Calculated properties

r2SCAN, from the Fermi surface predicts that Cu2PtGa (P4/mmm) has an average Drude plasma frequency of 7.00 eV.
r2SCAN, from the Fermi surface predicts that NiPtAl$_{2}$ (P4/mmm) has an average Drude plasma frequency of 7.10 eV.
As measured, Al (Fm-3m) has a plasma energy of 14.98 eV. r2SCAN, from the Fermi surface predicts that Al (Fm-3m) has an average Drude plasma frequency of 12.33 eV.
r2SCAN, from the Fermi surface gives Co$_{7}$Ni$_{3}$ (Amm2) an average Drude plasma frequency of 6.22 eV.
r2SCAN, from the Fermi surface predicts that La$_{3}$Co$_{2}$Al$_{3}$ (C2/m) has an average Drude plasma frequency of 2.38 eV.
r2SCAN, from the Fermi surface gives CoCu3Al4 (P4/mmm) an average Drude plasma frequency of 5.13 eV.
r2SCAN, from the Fermi surface gives MnRh$_{5}$Zn$_{6}$ (Immm) an average Drude plasma frequency of 4.23 eV.
r2SCAN, from the Fermi surface gives Ni$_{5}$Al$_{6}$ (P$\bar{3}$m1) an average Drude plasma frequency of 5.25 eV.
r2SCAN, from the Fermi surface predicts that Ta4Nb2W3 (P-3m1) has an average Drude plasma frequency of 6.80 eV.
r2SCAN, from the Fermi surface predicts that MnRhGe (Ima2) has an average Drude plasma frequency of 2.58 eV.
r2SCAN, from the Fermi surface gives CrAl7 (Fm-3m) an average Drude plasma frequency of 6.49 eV.
r2SCAN+rVV10, from the Fermi surface gives L21 Rh$_{2}$CuSn an average Drude plasma frequency of 5.18 eV.
r2SCAN, from the Fermi surface predicts that Ni3IrGe4 (Pm) has an average Drude plasma frequency of 3.63 eV.
r2SCAN, from the Fermi surface gives anti-CdI2-type dititanium monoxide an average Drude plasma frequency of 3.79 eV.
r2SCAN, from the Fermi surface gives ThNi$_{2}$Al$_{3}$ (P6/mmm) an average Drude plasma frequency of 4.78 eV.
r2SCAN, from the Fermi surface predicts that Y2Cu7 (R-3m) has an average Drude plasma frequency of 3.85 eV.
r2SCAN, from the Fermi surface predicts that GdDy$_{3}$Ni$_{4}$ (Pm) has an average Drude plasma frequency of 3.41 eV.
r2SCAN, from the Fermi surface predicts that LaRh$_{6}$Ge$_{3}$Si (P$\bar{6}$m2) has an average Drude plasma frequency of 3.21 eV.
r2SCAN, from the Fermi surface predicts that Tm4Ir7Ge6 (Im-3m) has an average Drude plasma frequency of 2.63 eV.
r2SCAN, from the Fermi surface predicts that Np$_{2}$Ni$_{3}$Si (P6$_{3}$/mmc) has an average Drude plasma frequency of 2.04 eV.